First-principles data

Formula	Space group	System	Functional	Remark	Relative energy taking the R3 atomic ordering with 100% unlike-species pairs as zero [meV/atom]
GaInSc$_2$O$_6$	R3	R3 order with 12% unlike pairs	DFT (PBE)	-	-8.419
Al$_2$GaYO$_6$	R32	R3 order with 75% unlike pairs	r2SCAN meta-GGA	doubtful: it includes the strain energy of another functional's geometry	17.33
ScLuY$_2$O$_6$	R3	R3 order with 23% unlike pairs	LAK	doubtful: it includes the strain energy of another functional's geometry	15.77
ZrBi$_2$PbO$_6$	R3	R3 order with 40% unlike pairs	HSE06 hybrid DFT	doubtful: it includes the strain energy of another functional's geometry	-18.45
NbTaLi$_2$O$_6$	R3	R3 order with 54% unlike pairs	RPBE	doubtful: it includes the strain energy of another functional's geometry	64.68
Sc2AlBiO6	R3	R3 order with 38% unlike pairs	DFT (PBEsol)	-	-14.44